[Meep, on r2SCAN] Ta2Co6C (space group Fm-3m): wire-grid polarizer extinction ratio at 365 nm = 35.0 dB, wire grid polarizer transmission (365 nm) = 67 %
[HSE] PtSiSb (space group Pbca): calculated band gap = 0.4 eV
[r²SCAN] Cu2SiS3 (space group Cmc2_1), temperature: 600, carriers: holes, doping: 19: hole mobility μh at 600 K along the second-highest-mobility axis (AMSET) = 28 cm² V⁻¹ s⁻¹, relative contribution of polar optical phonons to hole scattering in the pure crystal at 600 K = 94 %, polar optical phonon scattering rate of holes in the pure crystal at 600 K = 57.0 per ps, AMSET carrier mobility at a p-type doping level of 10¹⁹ cm⁻³ and T = 600 K = 18 cm² V⁻¹ s⁻¹, σ (p = 10¹⁹ cm⁻³, 600 K, AMSET) = 29 S/cm, maximum p-type power factor along the best axis at 600 K from AMSET = 19.9 μW/(cm K²)
[r²SCAN] TmFeH4 (space group Cmcm) (remark: 4f moments left out): largest atomic magnetic moment = 0.83 Bohr magnetons, magnetization = 0.25 T, modulus of the electron spin polarization P(EF) = 100 %, energetic preference for ferromagnetism over the lowest-lying alternative ordering = 9 meV per magnetic atom
[r²SCAN] PtBe (space group Pm-3m): ρ_calc = 14.96 g/cm^3, energy of cohesion = 5.50 eV per atom, density of states at the Fermi level = 0.406 per eV per atom
[r²SCAN] DyPd8P2 (space group C2/m) (remark: 4f moments left out): magnetic moment = 0.0 μ_B/atom
[r²SCAN] Hg2GeO4 (space group Pnma), gap: HSE06, wavelength: 589, thickness: 500: calculated Kane energy at the minimum direct band gap = 0.00 eV
[r2SCAN with the gap of HSE06, with independent particles] LiNbO3-type zinc tin trioxide (space group R3c): 532 nm k value of the film = 0.00, real part of the film's complex refractive index at 532 nm = 2.03